HSE06+D3 run on ordered Mg3Sb1.5As0.5 (P3m1, no. 156) finished: net magnetization = 0.00 Bohr magnetons per atom
r2SCAN+rVV10 run on VBi (Cmcm, no. 63) finished: net magnetization = 0.00 Bohr magnetons per atom